- KNa$_{2}$Zn$_{3}$Sb$_{3}$ (#187): DD-r2SCANH with spin-orbit coupling E$_{g}$^dir − E$_{g}$ (DD-r2SCANH) 0.05 eV
- ZrTiN$_{2}$Cl$_{2}$ (#25): DD-r2SCANH with spin-orbit coupling E$_{g}$^dir − E$_{g}$ (DD-r2SCANH) 0.00 eV
- Cs$_{2}$NiSb$_{2}$ (#63): DD-r2SCANH with spin-orbit coupling E$_{g}$^dir − E$_{g}$ (DD-r2SCANH) 0.06 eV
- Na$_{2}$CuTaSe$_{4}$ (#111): DD-r2SCANH with spin-orbit coupling E$_{g}$^dir − E$_{g}$ (DD-r2SCANH) 0.07 eV
- Rb$_{2}$Pb$_{2}$O$_{3}$ (#134): DD-r2SCANH with spin-orbit coupling E$_{g}$^dir − E$_{g}$ (DD-r2SCANH) 0.00 eV
- KSc(SO$_{4}$)$_{2}$ (#146): DD-r2SCANH E$_{g}$^dir − E$_{g}$ (DD-r2SCANH) 0.08 eV
- NaF (R3m): DD-r2SCANH E$_{g}$^dir − E$_{g}$ (DD-r2SCANH) 0.00 eV
- Rb$_{2}$MgHfS$_{4}$ (#5): DD-r2SCANH with spin-orbit coupling E$_{g}$^dir − E$_{g}$ (DD-r2SCANH) 0.05 eV
- Sr$_{2}$CoH$_{5}$ (#129): DD-r2SCANH with spin-orbit coupling E$_{g}$^dir − E$_{g}$ (DD-r2SCANH) 0.00 eV
- LuOF (#129): DD-r2SCANH with spin-orbit coupling E$_{g}$^dir − E$_{g}$ (DD-r2SCANH) 0.18 eV
- La2NiH6 (P3m1): DD-r2SCANH with spin-orbit coupling E$_{g}$^dir − E$_{g}$ (DD-r2SCANH) 0.19 eV
- Ba$_{2}$PH (#166): DD-r2SCANH with spin-orbit coupling E$_{g}$^dir − E$_{g}$ (DD-r2SCANH) 0.08 eV
- KAgO (I4/mmm): DD-r2SCANH with spin-orbit coupling E$_{g}$^dir − E$_{g}$ (DD-r2SCANH) 0.03 eV
- KSc$_{2}$InSe$_{4}$ (#10): DD-r2SCANH with spin-orbit coupling E$_{g}$^dir − E$_{g}$ (DD-r2SCANH) 0.17 eV
- NH$_{4}$SnI$_{5}$ (#111): DD-r2SCANH with spin-orbit coupling E$_{g}$^dir − E$_{g}$ (DD-r2SCANH) 0.10 eV
- Pb$_{2}$ZnWO$_{6}$ (#225): DD-r2SCANH with spin-orbit coupling E$_{g}$^dir − E$_{g}$ (DD-r2SCANH) 0.00 eV
- Lu2HfO4S (Cmc21): DD-r2SCANH with spin-orbit coupling E$_{g}$^dir − E$_{g}$ (DD-r2SCANH) 0.00 eV
- Rb$_{2}$MgSiS$_{4}$ (#5): DD-r2SCANH with spin-orbit coupling E$_{g}$^dir − E$_{g}$ (DD-r2SCANH) 0.01 eV
- B$_{4}$O$_{5}$F$_{2}$ (#36): DD-r2SCANH E$_{g}$^dir − E$_{g}$ (DD-r2SCANH) 0.22 eV
- InAlP2 (Pna21): DD-r2SCANH with spin-orbit coupling E$_{g}$^dir − E$_{g}$ (DD-r2SCANH) 0.00 eV
- Ba$_{3}$Pb$_{2}$O$_{7}$ (#63): DD-r2SCANH with spin-orbit coupling E$_{g}$^dir − E$_{g}$ (DD-r2SCANH) 0.00 eV
- chalcopyrite CuGaTe$_{2}$: DD-r2SCANH with spin-orbit coupling E$_{g}$^dir − E$_{g}$ (DD-r2SCANH) 0.00 eV
- NaBaP (#189): DD-r2SCANH with spin-orbit coupling E$_{g}$^dir − E$_{g}$ (DD-r2SCANH) 0.00 eV
- Li2HgO2 (R-3m): DD-r2SCANH with spin-orbit coupling E$_{g}$^dir − E$_{g}$ (DD-r2SCANH) 0.50 eV